When a two-dimensional (2D) nanosheet of W2MoTe2SSe3 (+0.75% biaxial strain in its plane) is calculated with GGA-PBE (remark: doubtful), the ionization potential is 4.97 eV.

When a two-dimensional (2D) nanosheet of ordered In0.5Ga0.5Se (on the lattice of InGaS2) is calculated with GGA-PBE (remark: doubtful), the ionization potential is 5.70 eV.

We ran revPBE on a sheet of HfZrSiGeTe8 (+2% uniaxial strain along a shortest lattice vector) and found that its ionization potential is 4.81 eV.

We ran MS2 on a two-dimensional (2D) nanosheet of ordered Cd0.5Zn0.5Br2 and found that its ionization potential is 7.30 eV.

When a two-dimensional (2D) nanosheet of HfTi2Se6 (+2.4% uniaxial strain in its plane, at right angles to a shortest lattice vector) is calculated with HSEsol (remark: doubtful: the step to a band edge, which was taken from another method's bands, may not hold here), the ionization potential is 5.39 eV.

When a two-dimensional (2D) nanosheet of SnHfO3 is calculated with HSE06@PBE, the ionization potential is 6.19 eV.

We ran GGA-PBE on a sheet of BiSbS3 (-0.8% biaxial strain in its plane) (remark: doubtful) and found that its ionization potential is 6.15 eV.

When a two-dimensional (2D) nanosheet of PtSe2 is calculated with GGA-PBE, the ionization potential is 5.72 eV.

We ran rSCAN on a two-dimensional (2D) nanosheet of InSe and found that its ionization potential is 6.29 eV.

When a two-dimensional (2D) nanosheet of GeSe (+0.5% biaxial strain in its plane) is calculated with PBE+D3 (remark: doubtful), the ionization potential is 5.24 eV.

We ran PBE0@PBE on a two-dimensional (2D) nanosheet of MoTe2 and found that its ionization potential is 5.31 eV.

We ran RPBE on a two-dimensional (2D) nanosheet of HfSeTe and found that its ionization potential is 4.72 eV.

We ran HSE06@PBE on a two-dimensional (2D) nanosheet of GeSb2S2Te2 (remark: doubtful: the step to a band edge, which was taken from another method's bands, may not hold here) and found that its ionization potential is 5.19 eV.

When a two-dimensional (2D) nanosheet of ordered HfS0.5Se1.5 is calculated with r²SCAN, the ionization potential is 6.08 eV.

We ran GGA-PBE on a sheet of In2ClBr (remark: doubtful) and found that its ionization potential is 4.93 eV.

When a two-dimensional (2D) nanosheet of CoCl2 (+4% uniaxial strain along a shortest lattice vector, other dimensions held) is calculated with WC, the ionization potential is 6.31 eV.

We ran rVV10 on a sheet of CaH4HgO4 and found that its ionization potential is 4.53 eV.

When a two-dimensional (2D) nanosheet of WTe2 (+0.75% biaxial strain in its plane) is calculated with SCAN, the ionization potential is 4.86 eV.

When a sheet of Hf4ZrSe10 is calculated with r²SCAN, the ionization potential is 5.95 eV.

When a two-dimensional (2D) nanosheet of InOCl is calculated with HSE, the ionization potential is 8.70 eV.

We ran LDA on a two-dimensional (2D) nanosheet of Al6Se5S (+2% biaxial strain in its plane) and found that its ionization potential is 5.90 eV.

When a two-dimensional (2D) nanosheet of V2O5 is calculated with PBEsol+U, the ionization potential is 8.75 eV.

When a two-dimensional (2D) nanosheet of ordered InTe0.25S0.75 (+3% biaxial strain in its plane) is calculated with PW91 (remark: doubtful), the ionization potential is 5.67 eV.

When a two-dimensional (2D) nanosheet of ZrSSe (+1% biaxial strain in its plane) is calculated with GGA-PBEsol (remark: doubtful), the ionization potential is 5.90 eV.

We ran GGA-PBEsol on a two-dimensional (2D) nanosheet of ordered W0.5Mo0.5Se2 and found that its ionization potential is 5.27 eV.

We ran HSE03 on a sheet of PbSe and found that its ionization potential is 4.57 eV.

When a sheet of ZrS2 is calculated with r²SCAN, the ionization potential is 6.81 eV.

We ran AM05 on a two-dimensional (2D) nanosheet of BiScSeTe2 (+2.4% uniaxial strain along a shortest lattice vector) and found that its ionization potential is 5.45 eV.

When a sheet of Hf2ZrS5Se is calculated with WC, the ionization potential is 6.16 eV.

We ran GGA-PBEsol on a two-dimensional (2D) nanosheet of GeBi2Te4 (+0.5% uniaxial strain in its plane, at right angles to a shortest lattice vector) (remark: doubtful) and found that its ionization potential is 4.69 eV.

When a two-dimensional (2D) nanosheet of GaI3 (on the lattice of InI3) is calculated with GGA-PBEsol, the ionization potential is 6.12 eV.

When a two-dimensional (2D) nanosheet of ordered Cd0.5Zn0.5F2 is calculated with HSE, the ionization potential is 10.46 eV.